Computed values

Crystal & Space group & Theory & Result \\
\hline
Hf3NbFe4 & P4/mmm & DFT-r2SCAN & electrons per atom (filled shells, Hf 5d) 3.2; band centre from the Fermi level (filled shells, Hf 5d) -2.39 eV; electrons per atom (filled shells, Nb 4d) 4.3; band centre from the Fermi level (filled shells, Nb 4d) -2.63 eV; electrons per atom (filled shells, Fe 3d) 6.9; band centre from the Fermi level (filled shells, Fe 3d) -1.78 eV \\
KHf2Te4 & C2/m & r2SCAN+rVV10 & absorption of a small sphere in water (400 to 700 nm) 15 μm²/μm³; absorption of a small sphere in water (700 to 1350 nm) 5.4 μm²/μm³ \\
FeCu2Zn8 & C2/m & DFT-r2SCAN & mean Bader basin volume (Fe) 13.0 Å³; mean Bader basin volume (Cu) 13.0 Å³; mean Bader basin volume (Zn) 13.1 Å³ \\
Rh2NiSn & I4/mmm & DFT-r2SCAN & mean Bader charge (Rh) -0.51 e; mean Bader charge (Ni) 0.22 e; mean Bader charge (Sn) 0.80 e \\
La2Ag4Zn3 & Fmmm & DFT-r2SCAN & absorption of a small sphere in water (400 to 700 nm) 23 μm²/μm³; absorption of a small sphere in water (700 to 1350 nm) 4.8 μm²/μm³ \\
LaCu4Ga & F-43m & r2SCAN shifted to the HSE06 gap & direct absorption at 589 nm 100 per μm; efficiency of an ideal solar cell 0.5 μm thick by direct absorption 4.3 % \\
SrGe2O5 & C2/c & DFT-r2SCAN & electrons per atom (filled shells, Ge 4s) 0.6; band centre from the valence band top (filled shells, Ge 4s) -7.63 eV; electrons per atom (filled shells, Ge 4p) 1.0; band centre from the valence band top (filled shells, Ge 4p) -4.43 eV; electrons per atom (filled shells, O 2p) 5.1; band centre from the valence band top (filled shells, O 2p) -2.36 eV \\
RbInAl2Br8 & R-3 & r2SCAN+rVV10 & calculated least direct gap 3.97 eV \\